First-principles data

DFT (r2SCAN) predicts that LaCoHf2N4 (Pmma) has a volumetric mass density of 10.34 g/cm³, an energy relative to competing phases of 133 meV/atom, an atomisation energy per atom of 6.49 eV/atom and a D(E_F) of 0.28 per eV per atom.
DFT (r2SCAN) gives HfNb3Fe3RuAl16 (P4mm) a V/N of 15 Å³/atom.
DFT (r2SCAN) gives CuZr2O5 (P212121) a largest atom-resolved magnetic moment of 0.62 Bohr magnetons, a spontaneous magnetization of 0.00 T and a ferromagnetic stabilization energy relative to the lowest competing magnetic order of -36 meV per magnetic atom.
DFT (r2SCAN) predicts that a (114)-oriented surface of Fe3Si4B (I4/mcm) has a γ_surf of 1.3 J m⁻².
r2SCAN+rVV10 gives AgMgCdInTe4 (I-4) a volumetric mass density of 5.35 g/cm³, an energy relative to competing phases of 10 meV/atom and an atomisation energy per atom of 2.91 eV/atom.
r2SCAN+rVV10 predicts that BeTiN2 (I-42d) has a V/N of 10 Å³/atom.
PBEsol+DMFT at 600 K with a fixed double counting gives CrTa9Nb2S6 (Pma2) (double counting: fixed, bands: pbesol, kelvin: 600) a smaller of the magnetic-ion shares of the valence and conduction band edge states in DMFT, taken as 0 when no gap exists or a wide band sets it of 0.00 %.
hybrid DFT (HSE06) predicts that CaRu2O5 (P4_2/mnm) has a magnetic moment of 0.0 μ_B/atom.
r2SCAN+U predicts that CuMgV2O6 (Amm2) has a magnetic moment of 0.0 μ_B/atom.
DFT (r2SCAN) gives the (100) surface of BeGa2S4 (I-4) a γ_surf of 0.6 J m⁻².
DFT (r2SCAN) gives Sr4SnO5 (P2_1/c) a theoretical E_gap of 0.0 eV.
DFT (r2SCAN) predicts that alpha-gadolinium molybdate (remark: the magnetic order is undecided) has a magnetic moment of 0.8 μ_B/atom.
r2SCAN+U+rVV10 gives TiSbCO5 (C2/m) a formation energy from the elements of -2.0 eV/atom.
r2SCAN+rVV10 gives Bi2CrSbS6 (P2_1/m) a theoretical lowest direct bandgap of 1.12 eV.
DFT (r2SCAN) predicts that magnesium selenide (P-43m) has a volumetric mass density of 2.96 g/cm³, an energy relative to competing phases of 153 meV/atom and an atomisation energy per atom of 3.44 eV/atom. When MgSe (phase not stated) is measured, the density is 4.21 g/cm³ and the cohesive energy is 662 kJ/mol (heats of formation).
DFT (r2SCAN) gives ZnV4S8 (F-43m) a shear modulus μ of 46 GPa and a Young's modulus of 116 GPa.